Simulation summary

amorphous indium gallium zinc oxide with an atomic ratio of In:Ga:Zn = 2:3:1, metal with the most spin at an O vacancy (charge +1) by LAK on r2SCAN geometries (remark: not checked against measurements; a learned potential made the glass; the isotropic part lacks core polarization; such forms are almost never the stable ones; some sites may ionize in a larger cell) -> highest isotropic hyperfine coupling of gallium-69 over 18 sites where that is Ga 2835 MHz, 1σ scatter of the gallium-69 isotropic hyperfine interaction over 18 sites where that metal is Ga 664 MHz
amorphous Ga-Zn oxide (Ga:Zn = 5:1), Ga atom (neighbours O at 1.81, 1.82 and 1.87 Å; nearest metal Ga at 2.80 Å; 1.83 Å from the defect) with the most spin in its sphere at an O vacancy with one H 2.5 Å away (charge 0; as H on metal; the missing O was bonded to 2 Ga and 1 Zn; the metals nearest to the vacant site are Ga at 1.7 Å, Ga at 1.8 Å, Zn at 2.4 Å, Ga at 2.9 Å and Ga at 3.1 Å) by HSE06 on r2SCAN geometries (remark: not checked against measurements; a learned potential made the glass; this method's Ga and In couplings were 30 to 70% too small in two measured radicals; the isotropic part lacks core polarization; this form is never the stable one in HSE06) -> isotropic average Tr(A)/3 of the ⁶⁹Ga hyperfine tensor 1134 MHz, gallium-69 principal hyperfine value of least magnitude 1061 MHz, principal ⁶⁹Ga HFCC (middle in magnitude) 1062 MHz, ⁶⁹Ga HFC tensor principal value of greatest magnitude 1279 MHz
amorphous InGaZnO₄ quenched at 3 K/ps, Ga atom (neighbours O at 1.80, 1.82 and 1.83 Å; nearest metal Ga at 2.59 Å; 1.74 Å from the defect) at an O vacancy holding one H (charge 0; as H on metal; the missing O was bonded to 3 Ga; nearest metals Ga at 1.7 Å, Ga at 1.9 Å, Ga at 2.2 Å, Ga at 3.0 Å and Zn at 3.4 Å) by LAK on r2SCAN geometries (remark: not checked against measurements; a learned potential made the glass; the isotropic part lacks core polarization; this form is never the stable one in HSE06) -> isotropic average Tr(A)/3 of the ⁶⁹Ga hyperfine tensor 547 MHz, gallium-69 principal hyperfine value of least magnitude 490 MHz, principal ⁶⁹Ga HFCC (middle in magnitude) 495 MHz, ⁶⁹Ga HFC tensor principal value of greatest magnitude 654 MHz
amorphous Ga2O3, Ga atom (neighbours O at 1.86, 1.88, 1.89 and 1.92 Å; nearest metal Ga at 2.99 Å; 3.99 Å from the defect) at an O vacancy with one H 3.0 Å away (charge 0; as H on metal; the missing O was bonded to 3 Ga; the metals nearest to the vacant site are Ga at 1.2 Å, Ga at 1.8 Å, Ga at 2.5 Å, Ga at 3.1 Å and Ga at 3.2 Å) by DFT (r2SCAN) (remark: not checked against measurements; a learned potential made the glass; this method's Ga and In couplings were 30 to 70% too small in two measured radicals; the isotropic part lacks core polarization; this form is never the stable one in HSE06) -> isotropic average Tr(A)/3 of the ⁶⁹Ga hyperfine tensor 42.5 MHz, gallium-69 principal hyperfine value of least magnitude 40.2 MHz, principal ⁶⁹Ga HFCC (middle in magnitude) 41.1 MHz, ⁶⁹Ga HFC tensor principal value of greatest magnitude 46.1 MHz